interstitial N at the Σ9 (114)[1-10] symmetric tilt grain boundary in bcc Mo (one N atom per 0.21 nm² of boundary, pulled along its normal at 0 K with the lateral lattice held, 36-site bicrystal 4.5 Å across at its narrowest with boundaries 14 Å apart, strain counted from the clean bicrystal's length) was studied in r2SCAN (remark: not fully relaxed), where its radius of the largest empty sphere between nuclei at 15% strain equals 2.9 angstrom and its largest lateral slip between neighbouring atoms (at 15% strain) equals 1.1 Å.